Computed values

formula & space group & method & theoretical direct band gap [eV] \\
\hline
Pb3HfTi2O9 & P4/mmm & PW91 & 1.620 \\